First-principles data

SiF4(ads) on Mo3Si(110) with Si termination
functional: optB88-vdW//rev-vdW-DF2
remark: the same calculation in rev-vdW-DF2 missed its lab check
adsorption energy E_ads (negative = bound): -0.29 eV
formation energy E_f with respect to gaseous HF, SiH4 and H2: -5.65 eV

HfCl4 adsorbed on Si(110), with one H on each top Si atom, coverage 0.80 per nm², intact
functional: HSE06-D3//r2SCAN+rVV10
remark: not checked against measurements
adsorption energy (negative if bound): -0.53 eV

EtSH adsorbed on β-Si3N4(0001) with 6.0 F and 6.0 NH per nm², non-dissociative adsorption, θ = 0.67 nm⁻²
functional: ωB97M-V//r2SCAN+rVV10
remark: not checked against measurements
adsorption energy (negative if bound): -0.48 eV

HF(ads) on clean Pd(111), non-dissociative adsorption, θ = 0.95 nm⁻²
functional: RPA@PBEsol//r2SCAN+rVV10
remark: not checked against measurements
adsorption energy (negative if bound): -0.05 eV

CH3CH2I adsorbed on the Ru(0001) surface with 1.9 preadsorbed EtCp ligands per nm², cell cross-section 1.59 nm^2
functional: r2SCAN+rVV10//rev-vdW-DF2
remark: the same calculation in rev-vdW-DF2 missed its lab check on clean surfaces
adsorption energy E_ads (negative = bound): -1.38 eV

Al(N(CH3)2)2(acac) on Al/Ni-terminated NiAl(110), acac: acetylacetonate
functional: rev-vdW-DF2
remark: this method missed its lab check
adsorption energy E_ads (negative = bound): -2.07 eV
formation energy w.r.t. Al(s) + CH4(g) + H2O(g) + NH3(g) + H2(g): 4.73 eV

AlClI2 on the mixed aluminum/cobalt-terminated CoAl (110) surface
functional: RPBE//rev-vdW-DF2
remark: the same calculation in rev-vdW-DF2 missed its lab check; an adsorbate has partly split; some starts fell apart, so it may be short-lived
adsorption energy E_ads (negative = bound): -2.12 eV
formation energy (reference phases: Al(s), HCl(g), HI(g), H2(g)): -4.86 eV

Mo((CH3)3CN)2(N(CH3)2)2 adsorbed on Mo(110) precovered with 3.4 C2H5 per nm², cell cross-section 1.75 nm^2
functional: RPBE//rev-vdW-DF2
remark: the same calculation in rev-vdW-DF2 missed its lab check on clean surfaces; the layer rearranges into a higher form than its reference, and a lower one may exist
adsorption energy E_ads (negative = bound): 2.95 eV
coverage-induced change in adsorption energy from the clean surface (positive if weaker): 3.38 eV

HfCp(NMe2)3 adsorbed on dried amorphous SiO2, with strained, exposed Si and 1.4 free OH per nm², non-dissociative adsorption, θ = 0.69 nm⁻²
functional: HSE06-D3//r2SCAN+rVV10
remark: the same calculation in r2SCAN+rVV10 missed its lab check; partly dissociated, with a bond stretched by over 18%; one small patch, and a learned potential made the glass; the surface is metastable, as it has a lower form
adsorption energy (negative if bound): -3.59 eV

SiH(NMe2)3 adsorbed on AlN(0001), with NH2 on three in four of the top Al atoms and NH3 on the rest, non-dissociative adsorption, θ = 1.00 nm⁻²
functional: ωB97M-V//r2SCAN+rVV10
remark: not checked against measurements; the slab has an unscreened polarization field
adsorption energy (negative if bound): -0.71 eV

C2H2 adsorbed on CH-precovered Ir(111) with 7.8 CH per nm², cell cross-section 1.03 nm^2
functional: RPBE//rev-vdW-DF2
remark: the same calculation in rev-vdW-DF2 missed its lab check on clean surfaces
adsorption energy E_ads (negative = bound): -1.41 eV
coverage-induced change in adsorption energy from the clean surface (positive if weaker): 0.90 eV

AlH3(NMe3) adsorbed on bare C54-TiSi2(001), coverage 0.64 per nm², intact
functional: rev-vdW-DF2
remark: not checked against measurements; the thin slab distorts; the surface is metastable, as it has a lower form
adsorption energy (negative if bound): -2.14 eV

NH2 adsorbed on amorphous HfO2 with 6.7 OH per nm², coverage 0.84 per nm², intact
functional: ωB97M-V//r2SCAN+rVV10
remark: not checked against measurements; one small patch, and a learned potential made the glass; at best metastable, as a reacted form is lower in r2SCAN+rVV10
adsorption energy (negative if bound): -0.91 eV

H2(ads) on Pt(111)
functional: optB88-vdW//rev-vdW-DF2
remark: the same calculation in rev-vdW-DF2 missed its lab check
adsorption energy E_ads (negative = bound): -0.07 eV

SiClI3 adsorbed on Ni-terminated δ-Ni2Si(100) (axes b < a < c)
functional: RPBE//rev-vdW-DF2
remark: the same calculation in rev-vdW-DF2 missed its lab check; some starts fell apart, so it may be short-lived
adsorption energy E_ads (negative = bound): -0.55 eV
formation energy relative to HCl(g), SiH4(g), HI(g) and H2(g): -2.95 eV

C2H4(ads) on clean Ta(110), non-dissociative adsorption, θ = 0.81 nm⁻²
functional: r2SCAN+rVV10
remark: this method missed its lab check; at best metastable, as a reacted form is lower in r2SCAN+rVV10
adsorption energy (negative if bound): -2.50 eV

SiHMe3 adsorbed on bare cubic TaN(100), distorted, non-dissociative adsorption, θ = 0.65 nm⁻²
functional: r2SCAN+rVV10
remark: this method missed its lab check; the thin slab distorts; the surface is metastable, as it has a lower form; at best metastable, as a reacted form is lower in r2SCAN+rVV10
adsorption energy (negative if bound): -0.86 eV

Si2H6 adsorbed on bare Cu(111), coverage 1.14 per nm², intact
functional: rev-vdW-DF2
remark: the same calculation in r2SCAN+rVV10 missed its lab check; partly dissociated, with a bond stretched by over 18%; at best metastable, as a reacted form is lower in r2SCAN+rVV10
adsorption energy (negative if bound): -1.03 eV

Si(OEt)4 adsorbed on TiN(111), with a full layer of O in the places of the next N, non-dissociative adsorption, θ = 0.68 nm⁻²
functional: rev-vdW-DF2
remark: not checked against measurements; an idealized termination; a bond of the surface opens
adsorption energy (negative if bound): -1.54 eV

AlH2(N(CH3)2) on the (110) surface of tungsten
functional: optB88-vdW//rev-vdW-DF2
remark: the same calculation in rev-vdW-DF2 missed its lab check
adsorption energy E_ads (negative = bound): -3.30 eV
formation energy (reference phases: Al(s), CH4(g), NH3(g), H2(g)): -1.15 eV

adsorbed HI on the Al-terminated γ-TiAl(110) surface
functional: RPBE//rev-vdW-DF2
remark: the same calculation in rev-vdW-DF2 missed its lab check
adsorption energy E_ads (negative = bound): 0.02 eV

BuSH adsorbed on hydroxylated anatase TiO2(001), with 4.7 terminal OH per nm², non-dissociative adsorption, θ = 0.78 nm⁻²
functional: r2SCAN+rVV10
remark: not checked against measurements; the real surface's reconstruction is left out
adsorption energy (negative if bound): -0.79 eV

CoI2 adsorbed on Co(0001)
functional: RPBE//rev-vdW-DF2
remark: the same calculation in rev-vdW-DF2 missed its lab check
adsorption energy E_ads (negative = bound): -2.52 eV
reaction energy of formation from solid cobalt, gaseous HI and gaseous H2: -2.03 eV

Ti(OiPr)4 adsorbed on hydroxylated α-Al2O3(0001), with 15.3 bridging OH per nm², non-dissociative adsorption, θ = 0.73 nm⁻²
functional: r2SCAN+rVV10
remark: not checked against measurements
adsorption energy (negative if bound): -1.68 eV

HCl adsorbed on fluorinated bixbyite In2O3(111), with 10.1 F per nm², coverage 0.56 per nm², intact
functional: ωB97M-V//r2SCAN+rVV10
remark: not checked against measurements; one of several forms of this termination; at best metastable, as a reacted form is lower in r2SCAN+rVV10
adsorption energy (negative if bound): -0.44 eV

CO2/a-InGaZnO4, clean amorphous surface, non-dissociative adsorption, θ = 0.86 nm⁻²
functional: ωB97M-V//r2SCAN+rVV10
remark: not checked against measurements; one small patch, and a learned potential made the glass; a bond of the surface opens
adsorption energy (negative if bound): -1.38 eV

I_ad on the Al/Sc-terminated (111) facet of Al3Sc
functional: optB88-vdW//rev-vdW-DF2
remark: the same calculation in rev-vdW-DF2 missed its lab check
adsorption energy E_ads (negative = bound): -3.06 eV
E_f (vs. HI(g), H2(g)): -1.98 eV

hexafluoroacetylacetone (enol) adsorbed on hydroxylated wurtzite ZnO(10-10), with 3.0 terminal OH, 3.0 bridging OH and 3.0 H2O per nm², non-dissociative adsorption, θ = 0.75 nm⁻²
functional: RPBE-D3//r2SCAN+rVV10
remark: not checked against measurements; at best metastable, as a reacted form is lower in r2SCAN+rVV10
adsorption energy (negative if bound): -0.48 eV

adsorbed SiI3N(C(CH3)(NCH3))(CH3) on the Ni/Si-terminated (111) surface of NiSi
functional: rev-vdW-DF2
remark: this method missed its lab check; a lower, chelated state may have been missed; some starts fell apart, so it may be short-lived
adsorption energy E_ads (negative = bound): -1.20 eV
ΔE_f (references: CH4(g), NH3(g), SiH4(g), HI(g), H2(g)): 0.63 eV

CH3CHCH2(ads) on Al3Ti(110) with Al termination
functional: RPBE//rev-vdW-DF2
remark: the same calculation in rev-vdW-DF2 missed its lab check
adsorption energy E_ads (negative = bound): 0.38 eV
E_f (vs. CH4(g), H2(g)): 3.42 eV

imidazole adsorbed on 4H-SiC(0001), with one OH on each top Si atom, non-dissociative adsorption, θ = 1.02 nm⁻²
functional: r2SCAN+rVV10
remark: not checked against measurements; an idealized termination
adsorption energy (negative if bound): -0.51 eV

C6H6 adsorbed on Si-terminated tetragonal MoSi2(112)
functional: r2SCAN+rVV10//rev-vdW-DF2
remark: the same calculation in rev-vdW-DF2 missed its lab check
adsorption energy E_ads (negative = bound): -0.94 eV
E_f (vs. CH4(g), H2(g)): 6.32 eV